[ωB97M-V//ωB97X-D3(BJ)] gaseous Si(CH2)(CH3)3: lowest-energy spin multiplicity = 2